orthorhombic Fe2 Ga3 Ir4 Pd2 Ti4 Zn1 (Fmm2) by r2SCAN => mean nearest-neighbour (NN) distance of gallium for a coordination number of 14 2.807 Å